Computed values

formula & symmetry & system & method & result \\
\hline
cubic beryllium telluride & F-43m & interstitial H (H$_{\mathrm{i}}$) & r2SCAN+rVV10, against HSE06's band edges & donor ionization energy 1.81 eV; acceptor energy level E$_{A}$ measured from the top of the valence band 0.86 eV; depth of the deepest CTL from the closest band edge 0.86 eV; defect formation energy of interstitial hydrogen in the +1 charge state for E$_{F}$ at the top of the valence band 1.56 eV \\
Pt2Cd5 & Ibam & - & DFT (r2SCAN) & volume 19.3 Å^3/atom \\
HfAl2P2Se2 & P-3m1 & - & DFT (r2SCAN) & magnetization M 0.00 μ_B/atom \\
monoclinic Re$_{2}$W$_{5}$O$_{22}$(001) surface & C2 & - & HSE06, as a correction to r2SCAN+U+rVV10 & ionisation energy calculated with HSE06 9.59 eV; E$_{vac}$ − E$_{CBM}$ (HSE06, most stable face) 6.28 eV \\
tetragonal CrZn$_{4}$ON$_{4}$ & I-4 & - & r2SCAN+rVV10 & volume 11.2 Å^3/atom \\
trigonal Re$_{2}$NiZn$_{2}$TeO$_{14}$ & P-3 & - & hybrid DFT (HSE06) & theoretical bandgap 2.67 eV \\
tetragonal Al$_{4}$CuPtNa$_{2}$Ge$_{2}$ & I4/mmm & - & DFT (r2SCAN) & decomposition energy (negative if stable) 34 meV/atom; electronic DOS g(E$_{F}$) 0.08 per eV per atom \\
HgScO2 & C2/m & - & hybrid DFT (HSE06) & theoretical smallest valence-to-conduction band separation at the same k-point 2.67 eV; theoretical band gap with SOC 1.79 eV; ρ 7.08 g cm⁻³; decomposition energy (negative if stable) 11 meV/atom \\